Calculated properties

crystal  space group  system  observed  functional  remark  result
Mg2SnGeN4  Pc  +2% uniaxial strain along [001], other dimensions held  -  DFT-PBEsol  -  harmonic mean of the directional hole effective masses 0.484 m_e; strain energy Es 3.515 meV atom⁻¹; uniaxial stress (tension positive) 4.568 GPa
Fe3Ag2TeO8  P-1  -  -  PBE+U  -  unit-cell parameter a 6.228 angstrom; b lattice parameter 6.289 angstrom; cell length c 6.361 angstrom
NiCl2  Fm-3m  -  NiCl2 (trigonal, R-3m): formation enthalpy -305 kJ/mol, or -1.05 eV/atom (298 K)  vdW-DF-cx  -  formation energy -0.31 eV atom⁻¹
SnZnSi2O6  C2/c  +2.25% biaxial strain in the (100) plane, other dimensions held  -  DFT-PBEsol  doubtful  harmonic mean of the directional hole effective masses 7.563 m_e